{"compound": "the reaction Si2Cl6* → 2 SiCl3* on Ni/Si-terminated NiSi(111) precovered with 7.8 Ni per nm²", "system": "1.16 nm² cell", "method": "optB88-vdW//rev-vdW-DF2", "remark": "the same calculation in rev-vdW-DF2 missed its lab check on clean surfaces' barriers; the path may rise further; only an estimate, as no saddle converged; the top lies below the separated reactants or products", "energy of the transition state relative to the gas-phase reactant [eV]": -1.23}
{"compound": "second intermediate (IM2) in Si-N bond cleavage by H3PO4(aq) in silicon nitride modeled as the cluster SiF3-N(SiH3)2", "system": "1 further explicit water, etchant at 1 mol/L, associative path; at this point: adduct", "method": "ωB97M-V/SMD//B3LYP-D4", "Si-N Wiberg bond order (bond to the leaving group)": 0.44, "intrinsic atomic orbital charge on the central Si [e]": 2.02, "intrinsic atomic orbital charge on the leaving N [e]": -1.10, "Si-O Wiberg bond order (new bond)": 0.63}
{"compound": "otherwise H-covered Si(110)", "system": "band of the Si-H stretch of SiH bonded to three Si (mixed with the As-H stretch of AsH2 bonded to Si; 3 modes per cell) at the reacting site after the step AsH3(g) → AsH2* + H* (at two bonded surface atoms (bare Si and bare Si)), 1.3 nm² cell", "method": "rev-vdW-DF2", "remark": "the product may have lower forms", "harmonic wavenumber (intensity-weighted mean) [cm-1]": 2082}
{"compound": "HfO2(-111) (monoclinic, hydroxylated, 2.3 terminal OH + 2.3 bridging OH + 2.3 H2O per nm²)", "system": "C atom (in C5H7O2; bonded to 3 H and C; C-C 1.49 Å) of reacted acetylacetone (enol) (split into C5H7O2 (on Hf) and H (on O)), at a coverage of 0.76/nm²", "method": "r2SCAN on r2SCAN+rVV10 geometries", "remark": "other products may be lower", "Bader charge of C (ground state) [e]": -0.01, "Bader charge of C (with the core hole, counting its charge) [e]": -1.13, "adsorbate's gain of Bader electrons with the core hole (which overstates the charge transfer)": 0.11}
{"compound": "ZnTe", "space_group": "F-43m", "system": "Bi on Te's site", "method": "HSE06", "remark": "not checked against measurements", "highest stable charge [e]": 1, "lowest stable charge [e]": -1}
{"compound": "amorphous In-Ga-O with In:Ga = 1:2", "system": "O atom (bonded to 3 In at 2.04 to 2.30 Å), melt-quench model no. 6, without defects", "method": "HSE06 on r2SCAN geometries", "remark": "such values missed their lab check; a learned potential made the glass", "quadrupole coupling C_Q of ¹⁷O [MHz]": 6.08}
{"compound": "the reaction SiH2I2* → SiHI2* + H* on Co/Si-terminated CoSi(100) precovered with 5.1 I per nm²", "system": "1.17 nm² cell", "method": "harmonic transition-state theory on optB88-vdW//rev-vdW-DF2", "remark": "the same calculation in rev-vdW-DF2 missed its lab check on clean surfaces' barriers; it may split as it lands; the layer rearranges into a higher form than its reference, and a lower one may exist; the search may have missed a lower arrangement of the layer", "log10 of the forward rate constant in s⁻¹ (200 °C)": 7.2, "log10 of the forward rate constant in s⁻¹ (300 °C)": 8.1, "log10 of the forward rate constant in s⁻¹ (400 °C)": 8.8}
{"compound": "ZrSi2", "space_group": "Cmcm", "system": "S trapped at a vacancy of Zr, S next to 2 Si and 5 Zr, host Si displaced off the lattice sites, including the vacancy's formation, S taken from S2 gas, removed Zr referred to the pure element", "method": "PBEsol on rescaled r2SCAN geometries", "remark": "not checked against measurements", "solution energy (without zero-point energy) [eV]": 3.67, "solution energy (with zero-point energy from r2SCAN) [eV]": 3.69}